compound, case, method, remark, result
amorphous Ga-Zn-O with Ga:Zn = 1:1, "O atom (bonded to 2 Ga and 1 Zn; 3.21 Å from the defect) at an O vacancy holding two H (charge +2; as one H on metal and a hydroxyl; the missing O was bonded to 1 Ga and 2 Zn; nearest metals Ga at 1.7 Å, Zn at 2.1 Å, Zn at 2.1 Å, Zn at 2.9 Å and Zn at 3.8 Å)", r²SCAN, such values missed their lab check; a learned potential made the glass, NQCC C_Q for ¹⁷O 4.78 MHz; electric field gradient asymmetry parameter 0.28
amorphous In-Ga-O with In:Ga = 1:5, "O atom (bonded to 1 In and 3 Ga at 1.89 to 2.26 Å), defect-free quenched configuration #6", LAK on r2SCAN geometries, such values missed their lab check; a learned potential made the glass, NQCC C_Q for ¹⁷O 3.23 MHz
amorphous In-Ga-Zn oxide (In:Ga:Zn = 1:3:6), "O atom (bonded to 3 Zn; 3.55 Å from the defect) at interstitial H (charge -1; as a hydroxyl; nearest metals Ga at 2.3 Å, Zn at 2.3 Å, Zn at 2.6 Å, Zn at 2.7 Å and Zn at 2.8 Å)", HSE06 on r2SCAN geometries, "such values missed their lab check; a learned potential made the glass; metals trap two of the electrons, and in HSE06 such forms are almost never as stable as charge +1; the sign means little, as η is near 1", NQCC C_Q for ¹⁷O 3.00 MHz
amorphous oxide with a metal composition of In:Ga:Zn = 1:2:1, "O atom (bonded to 2 Ga and 1 Zn; 2.66 Å from the defect) at an O vacancy holding one H (charge -1; as H on metal; the missing O was bonded to 1 In and 2 Ga; nearest metals Ga at 1.9 Å, Ga at 1.9 Å, Zn at 3.0 Å, Ga at 3.1 Å and Ga at 3.2 Å)", LAK on r2SCAN geometries, "such values missed their lab check; a learned potential made the glass; it may ionize in a larger cell; metals trap two of the electrons, and in HSE06 such forms are almost never as stable as charge +1; includes a lasting rearrangement of the glass; the sign means little, as η is near 1", NQCC C_Q for ¹⁷O -4.94 MHz
amorphous oxide with a metal composition of In:Ga:Zn = 3:2:1, "O atom (bonded to 2 In and 1 Ga; 3.67 Å from the defect) at an O vacancy (charge +2; the missing O was bonded to 1 In and 2 Ga; nearest metals In at 2.3 Å, Ga at 2.3 Å, Ga at 2.4 Å, In at 2.9 Å and In at 3.4 Å)", r²SCAN, "such values missed their lab check; a learned potential made the glass; includes a lasting rearrangement of the glass; the sign means little, as η is near 1", NQCC C_Q for ¹⁷O 2.90 MHz; electric field gradient asymmetry parameter 0.91
amorphous oxide with a metal composition of In:Ga:Zn = 2:1:1, "O atom (bonded to 2 In, 1 Ga and 1 Zn; 3.03 Å from the defect) at an O vacancy holding one H (charge -1; as H on metal; the missing O was bonded to 1 In, 1 Ga and 1 Zn; nearest metals Ga at 1.5 Å, In at 1.8 Å, Zn at 2.1 Å, In at 3.6 Å and In at 3.6 Å)", r²SCAN, "such values missed their lab check; a learned potential made the glass; it may ionize in a larger cell; metals trap two of the electrons, and in HSE06 such forms are almost never as stable as charge +1", NQCC C_Q for ¹⁷O -0.59 MHz; electric field gradient asymmetry parameter 0.81
amorphous Ga-Zn-O with Ga:Zn = 1:5, "O atom (bonded to 1 Ga and 3 Zn at 1.89 to 2.06 Å), defect-free quenched configuration #7", r2SCAN with semicore states, "such values missed their lab check; a learned potential made the glass; the sign means little, as η is near 1", NQCC C_Q for ¹⁷O 2.42 MHz
amorphous oxide with a metal composition of In:Ga:Zn = 1:4:1, "O atom (bonded to 1 In, 2 Ga and 1 Zn; 3.16 Å from the defect) at an O vacancy holding one H (charge +1; as H on metal; the missing O was bonded to 1 In and 2 Ga; nearest metals Ga at 1.8 Å, Ga at 1.9 Å, In at 2.4 Å, Ga at 3.2 Å and Ga at 3.5 Å)", LAK on r2SCAN geometries, such values missed their lab check; a learned potential made the glass, NQCC C_Q for ¹⁷O -4.49 MHz